First-principles data

When (XeF2)8(PF5)(IF5)7 (I4) is calculated with r2SCAN+rVV10, the density ρ is 4.26 g/cm³, the ΔE vs. competing phases is 5 meV per atom and the cohesive energy is 2.36 eV per atom.
We ran DFT-r2SCAN on potassium lanthanum palladium oxide (KLaPdO3) (Immm) and found that its static k value is 13.
When a (001)-oriented surface of scandium bismuth telluride (Sc5Bi4Te) (I4/m) is calculated with DFT-r2SCAN (remark: on (001), next to Bi and Sc), the Ea(H2* dissociation, r2SCAN) is 1.56 eV, the r2SCAN activation energy for H2 dissociation from the gas phase is 1.368 eV and the H2 dissociation TS energy (r2SCAN) is 1.37 eV.
When barium zinc beryllium oxide (BaZnBe2O4) (P-62c) is calculated with a calculation of effective masses (r2SCAN on HSE06's structure, without spin-orbit coupling), the energy separation between the highest and second-highest valence bands at the VBM k-point is 0.00 eV.
When AlZnAsS (Pmn21) is calculated with a search for surface states (r2SCAN), the calculated portion of the bandgap spanned by surface states is 0.07 eV, the calculated band gap narrowing due to occupied surface states is 0.01 eV and the calculated in-gap extent of unoccupied surface states below the bulk CBM is 0.06 eV.
When La3BiCu2O8 (Amm2) is calculated with DFT-r2SCAN, the calculated band gap is 0.1 eV.
When CuBC4N4 (P-43m) is calculated with r2SCAN+rVV10, the calculated band gap is 3.5 eV.
We ran B3LYP on Si28BC3 (I-43m) and found that its cell volume per atom is 18 Å³ per atom.